Within r²SCAN, an O atom (bonded to 1 Ga and 2 Zn; 3.22 Å from the defect) at an O vacancy (charge +2; the missing O was bonded to 2 In and 1 Zn; nearest metals Zn at 2.0 Å, In at 2.1 Å, In at 2.3 Å, Zn at 2.7 Å and Zn at 3.1 Å) in InGaZnO4 in the amorphous state (remark: not checked against measurements; a learned potential made the glass; without the cell's charged background, about 0.2 eV higher per unit of positive charge; with the core hole its sign may differ) is found to have an initial-state ΔBE(O 1s) vs. the O mean in the defect-free film of -0.03 eV and an initial-state ΔBE(O 1s) vs. the same atom without the defect of 0.15 eV.